Calculated properties

Formula	Space group	System	Method	Remark	Result
gas-phase dissociative electron attachment e⁻ + InMe(NH2)2 → In(NH2)2⁻ + CH3	-	-	B2GP-PLYP-D3(BJ)//ωB97X-D3(BJ)	not checked against measurements	0 K thermochemical threshold energy 0.85 eV
amorphous InGaZnO4 (cooled at 270 K/ps)	-	In atom (neighbours O at 2.06, 2.07, 2.13, 2.16 and 2.24 Å; nearest metal Zn at 2.87 Å; 7.41 Å from the defect) at an O vacancy holding one H (charge 0; as H on metal; the missing O was bonded to 2 In and 2 Zn; nearest metals Zn at 1.7 Å, Zn at 1.7 Å, In at 2.7 Å, Ga at 3.0 Å and In at 3.2 Å)	r²SCAN	a learned potential made the glass; the structure isn't a minimum in HSE06; it may ionize in a larger cell; this form is never the stable one in HSE06	integrated s spin density within the atom's PAW sphere 0.004 electrons; p contribution to the atom's net spin in its projector augmented-wave (PAW) sphere 0.002 electrons; nd↑ − nd↓ in the atom's PAW sphere 0.001 electrons
gas-phase dissociative ionization e⁻ + Se(OEt) → Se + OEt⁺ (rearranged) + 2 e⁻	-	-	B2GP-PLYP-D3(BJ)//ωB97X-D3(BJ)	not checked against measurements	0 K thermochemical threshold energy 8.66 eV
bare TiN(100)	-	reaction [C5H7O2]* + WF6 → F* + [C5H7O2]WF5* at a full inhibitor layer of acetylacetone (enol) (bound by Hacac → C5H7O2* + ½ H2; 3.4 per nm²), less one molecule per cell,, 1.78 nm² cell	r²SCAN+rVV10	not checked against measurements; other bonds change too	reaction energy from the separated reactants to the adsorbed products -3.46 eV
cubic perovskite SrNbO3	Pm-3m, #221	r2SCAN structure	PBEsol + Boltzmann transport with a constant mean free path	the same calculation in r2SCAN missed its lab check	ordinary Hall coefficient R0 in the weak-field limit at 295 K (negative for electron-like carriers) -3.09 ×10⁻¹⁰ m³/C
MoO2F2 + H2O → MoO(OH)2F2 (addition, gas phase)	-	-	ωB97X-D3(BJ)	-	entropy of reaction at 298 K and 1 bar -137.7 J/(mol K); ΔZPE_rxn 7.3 kJ mol⁻¹
CoSi2(111) slab with one Rh atom substituted at the Co site 3.8 Å below its Si-terminated surface	-	-	rev-vdW-DF2	this method missed its lab check on pure metals; the thin clean slab is slightly more stable with its upper planes slid	E_sub (Rh from Rh(s), Co to FM Co(s)) 0.05 eV
the aqueous cleavage of the Ge-Si bond of Ge(SiH3)2(OH)-SiH3 (a cluster model of SiGe) by HF	-	3 further explicit waters, etchant at 1 mol/L, direct path with no adduct	ωB97M-V/SMD//B3LYP-D4	this method missed its lab check	free energy of the pre-reaction complex with respect to the isolated reactants at 25 °C 18.2 kJ mol⁻¹; free-energy barrier from the separated reactants at 25 °C for forming Ge–F and breaking Ge–Si with 2 H transfers 157.8 kJ mol⁻¹; ΔGPC relative to isolated reactants (T = 25 °C) -8.8 kJ mol⁻¹
amorphous In-Ga-Zn-O (In:Ga:Zn = 2:1:2)	-	O atom (neighbours Zn at 2.02 Å (which has 3 O), Zn at 2.09 Å (4 O), In at 2.15 Å (5 O), In at 2.18 Å (6 O); 2.74 Å from the defect) at an O vacancy (charge +1; the missing O was bonded to 1 In and 3 Zn; nearest metals Zn at 1.6 Å, Zn at 1.9 Å, In at 2.5 Å, Zn at 3.2 Å and Zn at 3.5 Å)	HSE06 on r²SCAN geometries	not checked against measurements; a learned potential made the glass; this form is never the stable one in HSE06	A_iso(¹⁷O) -36.4 MHz; ¹⁷O HFC tensor principal value of least magnitude -31.4 MHz; principal ¹⁷O hyperfine coupling constant of intermediate magnitude -31.7 MHz; principal ¹⁷O hyperfine coupling constant of largest magnitude -46.2 MHz
bare (111) face of copper	-	reaction Ru(dmbd)(CO)3 → Ru(CO)3* + dmbd* (Ru(dmbd)(CO)3 = tricarbonyl(2,3-dimethylbutadiene)ruthenium) at a full inhibitor layer of ethanol (bound by EtOH → C2H5O* + ½ H2; 4.7 per nm²), less one molecule per cell,, 1.48 nm² cell	optB88-vdW//r²SCAN+rVV10	not checked against measurements; from a constrained structure, not a true saddle; the inhibitors move aside, over an unknown barrier	transition-state energy relative to the separated reactants -0.10 eV; activation energy from the adsorbed state 0.73 eV
In-for-Ga substitution in a freestanding monolayer of GaS	-	-	rev-vdW-DF2	-	preferred charge state when the Fermi level lies at the middle of the band gap 0.00 e
amorphous In-Ga-Zn-O (In:Ga:Zn = 1:3:6)	-	O atom (bonded to 1 In, 1 Ga and 1 Zn; 3.46 Å from the defect) at an O vacancy (charge +2; the missing O was bonded to 1 In, 2 Ga and 1 Zn; nearest metals Zn at 2.3 Å, In at 2.6 Å, Ga at 2.8 Å, Ga at 2.9 Å and Ga at 3.1 Å)	HSE06 on r²SCAN geometries	such values missed their lab check; a learned potential made the glass	¹⁷O QCC (C_Q) 6.81 MHz
180° domain boundary on (10-10) in wurtzite GaN	-	the zigzag inversion boundary IDB*, at -2% biaxial strain across the polar axis	r²SCAN+rVV10	-	⟨d(Ga)⟩ in the domain interior 1.925 angstrom; mean bond distance around Ga atoms at the domain wall 1.917 angstrom; average bond distance around Ga in the transition state of domain-wall migration 1.908 angstrom
isolated neutral Ti–La atom pair	-	lowest electronic state found, spin-unrestricted	scalar-relativistic ωB97M-V	unlike r2SCAN's	difference between the numbers of majority- and minority-spin electrons at 1.5 Å 1; difference between the numbers of majority- and minority-spin electrons at 2.2 Å 1
bare monoclinic ZrO2(-111)	-	reaction Zr* + Hacnac(g) → Zr(acnac)* + H* (on O) (acnac = 4-iminopent-2-en-2-olate) at a top Zr atom (originally bonded to 6 O), 1.33 nm² cell	RPBE//r²SCAN+rVV10	not checked against measurements	reaction energy for uptake of the ligand -0.40 eV
dissociative (e,2e) ionization of gas-phase Ni(CO)3(OH2) to CO⁺ and neutral Ni(CO)2(OH2)	-	-	B2GP-PLYP-D3(BJ)//ωB97X-D3(BJ)	not checked against measurements	0 K thermochemical threshold energy 15.39 eV
clean m-HfO2(001)	-	O atom (in C2H5O; bonded to C, and to 2 Hf of the surface) of reacted EtOH (split into C2H5O (on Hf) and H (on O)), coverage 0.95 per nm²	HSE06 ΔSCF on r²SCAN+rVV10 geometries	not checked against measurements; the surface is metastable, as it has a lower form; other products may be lower	core-level O 1s binding-energy shift (relative to O bonded to H and C in gaseous EtOH) -1.53 eV
In-Zn-O in the amorphous phase (In:Zn at. ratio 1:3)	-	O atom (bonded to 4 Zn; 3.87 Å from the defect) at interstitial H (charge +1; as a hydroxyl; nearest metals Zn at 2.5 Å, Zn at 2.5 Å, Zn at 2.5 Å, Zn at 2.6 Å and Zn at 2.7 Å)	r²SCAN	not checked against measurements; a learned potential made the glass; without the cell's charged background, about 0.2 eV higher per unit of positive charge; with the core hole its sign may differ	O 1s binding energy shift without final-state effects, relative to the O average in the defect-free film -0.27 eV; ΔEB(O 1s, initial state) with respect to the same site in the defect-free cell 0.03 eV
wurtzite ZnO with Mg on 66.7% of the cation sites	-	(0001) film at 0% biaxial strain, one quasi-random Mg32Zn16O48 cell	GGA-PBEsol	not checked against measurements	static dielectric tensor component ε11 = ε22 at constant strain (3 ∥ c) 6.68; ε33^S (static) 7.95
bare (110) face of molybdenum	-	reaction Mo(CO)6 → Mo(CO)5* + CO* at a full inhibitor layer of butylamine (bound by BuNH2 → C4H10N* + ½ H2; 5.9 per nm²), 1.54 nm² cell	r²SCAN+rVV10	not checked against measurements; the inhibitors move aside, over an unknown barrier; the top may be a constrained point on the way into the layer	transition-state energy relative to the separated reactants 2.68 eV; transition-state energy difference between the inhibited and uninhibited surfaces (inhibited − uninhibited, each at its best site) 7.99 eV
Σ35 (513)[11-2] symmetric tilt grain boundary in rock-salt HfN	-	-	RPBE	not checked against measurements	GBE (grain boundary energy) 1.712 J/m^2
V	Im-3m	slip by 1/2[1-11] on (110), under 3% compressive strain along the plane's normal, counting the work against that constant stress	PBEsol on r²SCAN geometries	not checked against measurements	γ_usf with in-plane atomic positions held fixed and relaxation along the plane normal 840 mJ/m²
H–Si(100)(2×1) with one Si–H bond per dimer atom	-	O atom (in C3H7O; bonded to C, and to Si of the surface) of reacted acetone (turned into C3H7O (with H from the slab, on Si)), coverage 0.85 per nm²	PBEsol ΔSCF on r²SCAN+rVV10 geometries	other products may be lower	O 1s BE (vs. E_vac of the adsorbate-free surface, one-point calibration to experiment) 536.15 eV
anatase TiO2	-	yttrium substitutional on titanium	r²SCAN	-	yttrium Bader net charge at a total defect charge of -1 2.22 e
ordered Hf0.5Zr0.5O2	Pc, #7	hydrogen–oxygen complex (H_i–O_i), polar orthorhombic phase, Hf and Zr in alternate (001) planes, charge -3, atom: Hf with 8 O at 2.07 to 2.35 Å, 2.1 Å from the defect	HSE06 ΔSCF on r²SCAN geometries	such values missed their lab check, which had only other elements; the frozen core may make Hf's shifts 10 to 20% too large	Hf 4f BE shift vs. pristine crystal -0.79 eV
neodymium- and tantalum-doped TiO2 anatase (1 Nd and 1 Ta in place of titanium in 8 formula units)	-	lowest arrangement found, stress-free, space group P1, the ideal anatase cell's axes a ≤ b	LDA	not checked against measurements; includes local shifts around the defects	average Ti polar off-centering along a 0.029 angstrom; average Ti polar off-centering along b 0.015 angstrom; mean Ti polar displacement ⟨uc⟩ 0.077 angstrom
hydroxylated rutile SnO2(110), with 4.7 terminal OH and 4.7 bridging OH per nm²	-	reaction O-H* + InEt3 → O-InEt2* + C2H6 (first ligand exchange), 1.29 nm² cell	rev-vdW-DF2//r²SCAN+rVV10	r2SCAN+rVV10 missed its lab check on barriers; a lower path may exist; other bonds change too; sensitive to the slab's thickness	activation barrier relative to the adsorbed state 0.19 eV; transition-state energy relative to the separated reactants -0.52 eV; barrier for the back reaction of the adsorbed products 1.60 eV; energetic span of the reaction path, desorption included (largest rise from any state to a later one) 0.22 eV
metathesis reaction TiBr4 + AlI3 → TiBr3I + AlBrI2 in the gas phase	-	-	collision-limit rate theory on r²SCAN-D4//ωB97X-D3(BJ)	not checked against measurements; no saddle was found, and the real rate may be far lower	log10 of an upper bound on the high-pressure-limit rate coefficient in cm³ molecule⁻¹ s⁻¹ at 100 °C -9.8; log10 of an upper bound on the high-pressure-limit rate coefficient in cm³ molecule⁻¹ s⁻¹ at 200 °C -9.8; log10 of an upper bound on the high-pressure-limit rate coefficient in cm³ molecule⁻¹ s⁻¹ at 300 °C -9.8; log10 of an upper bound on the high-pressure-limit rate coefficient in cm³ molecule⁻¹ s⁻¹ at 400 °C -9.7
W(110) with adsorbed CH2 and no other surface species or termination layer	-	coverage 0.88 per nm², intact	rev-vdW-DF2	the same calculation in r2SCAN+rVV10 missed its lab check	ΔE_ads (negative means binding) -5.08 eV
sublimation Hf2(hmds)2(NMe2)4Cl2(s) → Hf2(hmds)2(NMe2)4Cl2(g)	-	molecular crystal, space group C2/c, 2 formula units per primitive cell	r²SCAN-D4//rev-vdW-DF2	the same calculation in rev-vdW-DF2 missed its lab check on differences between like compounds	electronic sublimation energy (no vibrational corrections) 146.0 kJ mol⁻¹; subl. enthalpy (298 K, ΔE_static − 2RT approximation) 141.0 kJ mol⁻¹; dispersion component (D4) of the static energy of sublimation 111.3 kJ mol⁻¹
W2N	I4_1/amd, #141	Si randomly substituted for W, 3.1 per 100 lattice sites, or 5% of the W sites	GGA-PBEsol	many defects may have changed form on relaxing	typical nearest-neighbour Si–Si separation 3.74 angstrom; typical interatomic distance from silicon to the closest nitrogen atom 1.81 angstrom; typical interatomic distance from silicon to the closest tungsten atom 2.47 angstrom; typical nearest-neighbour N–N separation 2.80 angstrom; typical interatomic distance from nitrogen to the closest tungsten atom 2.09 angstrom; typical nearest-neighbour W–W separation 2.72 angstrom
Rh-site Mn at the [1-10] symmetric tilt Σ3 (111) grain boundary in CsCl-type RhAl	-	substituting on the most compressed Rh site, one solute atom per 0.61 nm²	r²SCAN	not checked against measurements; the solute relaxes over 1 Å off that site	solute segregation energy, referenced to a substitutional site in bulk RhAl (negative values favour segregation) -0.36 eV